r2SCAN+rVV10 predicts that Ca-doped rocksalt AlN with 6.25% cation substitution and charge-compensating vacancies on 2.08% of the nitrogen sites (stress-free, Al45Ca3N47 SQS supercell, one configuration) (remark: this method missed its lab check) has an energy relative to the wurtzite phase of 286.2 meV per formula unit.
r2SCAN with semicore states gives an O atom (bonded to 1 Ga and 2 Zn at 1.82 to 1.95 Å) in gallium zinc oxide (amorphous, 1 Ga per 2 Zn) (melt-quench model no. 3, without defects) (remark: such values missed their lab check; a learned potential made the glass) a quadrupole coupling C_Q of ¹⁷O of 5.42 MHz.
r2SCAN ΔSCF on r2SCAN+rVV10 geometries gives a surface O atom (bonded to 2 Hf, and to C of the adsorbate; 0.1 Å below the adsorbate-free surface's top heavy atom) beside intact adsorbed hexafluoroacetylacetone (enol) on fluorinated monoclinic HfO2(001), with 7.6 bridging F per nm² (coverage 0.95 per nm²) (remark: its lab check passed, but had no case like this; one of several forms of this termination; the surface is metastable, as it has a lower form; at best metastable, as a reacted form is lower) a core-level O 1s binding energy (from the vacuum level of the adsorbate-free surface, calibrated to one measured line) of 537.96 eV, a core-level O 1s binding-energy shift (relative to the substrate's own line) of 1.52 eV, an initial-state part of the O 1s shift (relative to the substrate's own line) of 1.00 eV and a final-state (screening) part of the O 1s shift (relative to the substrate's own line) of 0.52 eV.
HSE06 ΔSCF on r2SCAN+rVV10 geometries predicts that a Cl atom (bonded to 2 F, and to O of the surface) of intact adsorbed ClF3 on hydroxylated anatase TiO2(001), with 4.7 terminal OH per nm² (coverage 0.78 per nm²) (remark: not checked against measurements; the real surface's full reconstruction is left out; partly dissociated, with a bond stretched by over 18%; less sure, as electrons probably drifted into a level that the hole pulls down; functionals disagree widely) has a core-level Cl 2p3/2 binding-energy shift (relative to Cl bonded to 3 F in gaseous ClF3) of -3.39 eV.
ωB97M-V/C-PCM//B3LYP-D4 predicts that the aqueous oxidation of the Si-Sb bond of SiH2(OH)-SbH2 (a cluster model of antimony-doped silicon) by peracetic acid (3 additional explicit water molecules, 1 M etchant, stepwise oxidation, alternative to the lowest pathway found) (remark: this method missed its lab check) has a Gibbs energy barrier at 25 °C (largest rise from the reactants or any minimum reached first) of 116.5 kJ/mol.
HSE06 on r2SCAN geometries predicts that an O atom (bonded to 1 In and 3 Zn; 2.68 Å from the defect) at an O vacancy with one H 2.5 Å away (charge -1; as H on metal; the missing O was bonded to 1 In and 3 Zn; the metals nearest to the vacant site are In at 1.6 Å, Zn at 1.8 Å, Zn at 1.8 Å, Zn at 2.1 Å and In at 3.4 Å) in indium zinc oxide (amorphous, 1 In per 2 Zn) (remark: such values missed their lab check; a learned potential made the glass; it may ionize in a larger cell; metals trap two of the electrons, and in HSE06 such forms are almost never as stable as charge +1) has a quadrupole coupling C_Q of ¹⁷O of -3.44 MHz.
DLPNO-CCSD(T)/CBS//B3LYP-D4 plus ωB97M-V/SMD solvation gives the wet chemical oxidation of the Si-Si bond of SiF3-SiH2F (Si cluster model) with aqueous H2O2 (3 additional explicit water molecules, 1 M etchant, stepwise oxidation) (remark: this method missed its lab check) a Gibbs energy of the product complex relative to the separated reactants (25 °C) of -566.6 kJ/mol.
r2SCAN+rVV10//rev-vdW-DF2 predicts that Al(dmap) adsorbed on Al-terminated Ni2Al3(10-11) (dmap: 1-dimethylamino-2-propoxide) (remark: the same calculation in rev-vdW-DF2 missed its lab check) has a formation energy (against Al(s), CH4(g), H2O(g), NH3(g) and H2(g)) of 2.71 eV.
PBE0-D3(BJ)/SMD//B3LYP-D4 gives the aqueous cleavage of the Zr-O bond of Zr(OH)F2-OZr(OH)3 (a cluster model of ZrO2) by H3PO4 (3 further explicit waters, etchant at 1 mol/L, a path on which the metal first binds the new group) (remark: this method missed its lab check; the change with temperature is unreliable; the metal has fewer neighbors than in many solids, so may react far more easily than its film; the metal may hold too few waters; ωB97M-V's barriers on metals are below measured ones; forms with a further bridge, which can be much lower, were left out) a log10 of the Eyring rate per bond in s⁻¹ (80 °C, 1 mol/L of etchant) of 4.9 and a log10 of the Eyring rate per bond in s⁻¹ (160 °C, 1 mol/L of etchant) of 6.3.
G0W0@ωB97X-D3(BJ)//ωB97X-D3(BJ) gives gaseous TiCp(OMe)2 (name: (cyclopentadienyl)dimethoxotitanium) (remark: not checked against measurements) a binding energy of occupied level 13 (counted from the highest, with levels of like energy grouped) of 15.0 eV, a binding energy of occupied level 14 (counted from the highest, with levels of like energy grouped) of 15.2 eV, a binding energy of occupied level 15 (counted from the highest, with levels of like energy grouped) of 17.7 eV, a binding energy of occupied level 16 (counted from the highest, with levels of like energy grouped) of 18.1 eV, a binding energy of occupied level 17 (counted from the highest, with levels of like energy grouped) of 21.5 eV and a binding energy of occupied level 18 (counted from the highest, with levels of like energy grouped) of 22.6 eV.
HSE06 ΔSCF on r2SCAN+rVV10 geometries predicts that an Al atom (in C4H10AlO; bonded to O and C, and to Cl of the surface) of reacted AlMe2(OiPr) (split into C4H10AlClO (with Cl from the slab, with no bond to the surface) and CH3 (on Ge)) on Cl-terminated Si0.5Ge0.5(100)-(2×1) (one Cl per dimer atom) (at a coverage of 0.82/nm²) (remark: not checked against measurements; one random arrangement of the alloy; other products may be lower) has a core-level Al 2p3/2 binding-energy shift (relative to Al bonded to O and 2 C in gaseous AlMe2(OiPr)) of 0.24 eV.
DD-PBE0 on HSE06 geometries predicts that N on C's site next to Ti on Si's site in 4H-SiC (space group P63mc) (4H polytype, charge 0, spin 1/2, on the hexagonal site of C and the quasi-cubic site of Si, about Cs symmetry, nucleus: Si with 4 C at 1.83 to 1.90 Å, 3.11 Å from the atom with the most spin, mean of 2 alike) (remark: rough, as it's sensitive to the k-mesh; the isotropic part lacks core polarization) has an isotropic ²⁹Si hyperfine coupling a of -30.3 MHz and an axial ²⁹Si hyperfine coupling b (A∥ = a + 2b) of -1.43 MHz.
LDA predicts that layered hexagonal (held flat) Al0.67Sc0.33N with Si on 4.17% of the cation sites and C on 4.17% of the anion sites (stress-free, one quasi-random Al30Sc16Si2C2N46 cell) (remark: not checked against measurements) has a lattice constant a of 3.399 Å and a lattice constant c of 4.255 Å.
LAK on r2SCAN geometries predicts that an O atom (bonded to 1 In and 2 Ga at 1.84 to 2.09 Å) in a-InGaZnO (In:Ga:Zn = 2:3:1) (melt-quench model no. 8, without defects) (remark: such values missed their lab check; a learned potential made the glass) has a quadrupole coupling C_Q of ¹⁷O of 5.03 MHz.
transition-state theory with Eckart tunneling on CCSD(T)//ωB97X-D3(BJ) predicts that the gas-phase reaction SiHI2NH2 + NH3 → SiI2(NH2)2 + H2 (remark: the same calculation in ωB97M-V missed its lab check on rates; its basis overbinds saddles with such heavy atoms, so the barrier is probably too low) has a log10 of the rate constant in cm³ molecule⁻¹ s⁻¹ (100 °C, high-pressure limit) of -32.5, a log10 of the rate constant in cm³ molecule⁻¹ s⁻¹ (200 °C, high-pressure limit) of -28.8, a log10 of the rate constant in cm³ molecule⁻¹ s⁻¹ (300 °C, high-pressure limit) of -26.3 and a log10 of the rate constant in cm³ molecule⁻¹ s⁻¹ (400 °C, high-pressure limit) of -24.5.
r2SCAN+rVV10 predicts that Cu_{Mo} in 2H-molybdenum(IV) selenide has a distance from the Cu atom to its nearest neighbour, Se (charge +1) of 2.36 Å, a displacement of the Cu atom from the lattice site (charge +1) of 0.52 Å, a distance from the Cu atom to its nearest neighbour, Se (charge 0) of 2.34 Å, a displacement of the Cu atom from the lattice site (charge 0) of 0.52 Å, a distance from the Cu atom to its nearest neighbour, Se (charge -2) of 2.39 Å and a displacement of the Cu atom from the lattice site (charge -2) of 0.55 Å.
r2SCAN+rVV10 predicts that an O atom (bonded to H and C; donating an H bond to O) of intact adsorbed acetylacetone (enol) on bare zinc-blende ZnS(110) (at a coverage of 0.82/nm²) has a bond length O-H of 1.02 Å, a bond length O-C of 1.32 Å, a hydrogen-bond length from H to its acceptor (donated to O) of 1.59 Å and a height above the adsorbate-free surface's top heavy atom of 1.3 Å.
harmonic transition-state theory on RPBE//rev-vdW-DF2 gives the breakup of surface-bound HCOOH into adsorbed HCO and OH fragments on the (0001) face of ruthenium already carrying 2.0 CH2CHCHCH2 per square nanometer (slab cell with a surface area of 1.02 nm²) (remark: any barrier to entering the layer is left out) a log10 of the reaction probability per collision from the gas (300 °C, if the layer doesn't block it) of -8.9.
r2SCAN+rVV10 gives the band of the torsion of OH bonded to B (one mode per cell) at the reacting site before the step B-O-H* + HfCl4 → B-O-HfCl3* + HCl (earlier: BCl3 binds at O-H and loses Cl as HCl, then H2O replaces the grafted group's Cl with OH, releasing HCl (twice)) on (101)-oriented alpha-cristobalite SiO2 with 4.9 Q3 Si-OH surface sites per nm² (1.6 nm² per periodic cell) a share of the named motion in the band of 77 %.
PBEsol on rescaled r2SCAN geometries predicts that Cl trapped at a vacancy of Al in Ti2AlN (space group P63/mmc) (Cl next to 3 Ti, including the vacancy's formation, Cl taken from HCl with release of H2, removed Al referred to the pure element) (remark: not checked against measurements) has a solution energy (without zero-point energy) of 2.18 eV and a solution energy (with zero-point energy from r2SCAN) of 2.17 eV.
GGA-PBEsol predicts that vacancy-assisted diffusion of substitutional Se on C sites in C (carbon) (space group Fd-3m, cubic) (path: the lowest for long-range travel, charge 0) (remark: depends on the cell's size; a rival form or path lies close; the same calculation in r2SCAN missed its lab check) has a migration volume (positive if pressure raises the barrier) of 4.4 Å³, a slope of the migration barrier with tensile biaxial strain in the (001) plane (minimum over orientations) of -457 meV/%, a slope of the migration barrier with tensile biaxial strain in the (001) plane (maximum over orientations) of 65 meV/%, a slope of the migration barrier with tensile strain under uniaxial stress along [110] (minimum over orientations) of -309 meV/% and a slope of the migration barrier with tensile strain under uniaxial stress along [110] (maximum over orientations) of 242 meV/%.
r2SCAN with half a core hole predicts that an O atom (neighbours Ga at 1.84 Å (which has 4 O), Zn at 1.98 Å (4 O), Zn at 1.99 Å (4 O), In at 2.28 Å (6 O)) in low-density amorphous InGaZnO4 (5.53 g/cm³) (defect-free quenched configuration #8, spectral broadening 1 eV, measured ZnO peak used as the energy calibration standard) (remark: not checked against measurements; a learned potential made the glass) has a peak cross-section of the O K-edge absorption (1st of 2 peaks) of 1.11 Mb and a peak cross-section of the O K-edge absorption (2nd of 2 peaks) of 1.37 Mb.
LC-ωPBE-D3(BJ)/SMD//B3LYP-D4 gives In–N bond cleavage in InF2(H2O)-NHIn(OH)2(H2O) (a cluster model of InN) by F⁻ in aqueous solution (3 additional explicit water molecules, 1 M etchant, pathway in which the metal first binds the incoming group) (remark: this method missed its lab check; the metal has fewer neighbors than in many solids, so may react far more easily than its film; the metal may hold too few waters; ωB97M-V's barriers on metals are below measured ones; forms with a further bridge, which can be much lower, were left out) a Gibbs energy barrier at 25 °C (largest rise from the reactants or any minimum reached first) of 79.6 kJ/mol and a log10 of the Eyring rate per bond in s⁻¹ (25 °C, 1 mol/L of etchant) of -1.1.
PBEsol ΔSCF on r2SCAN+rVV10 geometries predicts that an F atom (bonded to Xe) of intact adsorbed XeF2 on bare GaN(10-10) (coverage 1.01 per nm²) (remark: not checked against measurements; at best metastable, as a reacted form is lower; less sure, as electrons probably drifted into a level that the hole pulls down) has a core-level F 1s binding-energy shift (relative to F bonded to Xe in gaseous XeF2) of -3.17 eV.